Crystal, Space group, Case, Functional, Remark, Typical distance from Ir to the nearest Ir [Å], Typical distance from Ir to the nearest Al [Å], Typical distance from Al to the nearest Al [Å]
Al3Ir, "P6_3/mmc, #194", "disorder due to antisite defects, degree of long-range order η = 0.00, 1 for perfect order, 0 for a random alloy", DFT-PBEsol, "the perfect host distorts too; the lattice partly rebuilt itself on relaxing; a cell changed shape, which a film might not allow; not fully relaxed", 2.95, 2.46, 2.64